Computed values

Calculations on W2Sn2S3Se5 in Pm with PBE+D3(BJ) yield an average Sn-site bond length (6 nearest neighbors) of 2.823 Å. Calculations on SnSi3O8 in C2/m with DFT-r2SCAN yield an average Sn-site bond length (6 nearest neighbors) of 2.012 Å. Calculations on Sn₂S₃Se in P3m1 (in the W₂S₃Se lattice) with PBE+D3(BJ) (remark: doubtful) yield an average Sn-site bond length (6 nearest neighbors) of 2.655 Å. With r2SCAN+D3(BJ), we obtain for TaSnS4 in P2/m an average Sn-site bond length (6 nearest neighbors) of 2.596 Å. Calculations on ZrSnO₄ in P2/c with DFT-PBE yield an average Sn-site bond length (6 nearest neighbors) of 2.101 Å. With DFT-PBEsol, we obtain for GeSn3O8 in P2/m an average Sn-site bond length (6 nearest neighbors) of 2.055 Å.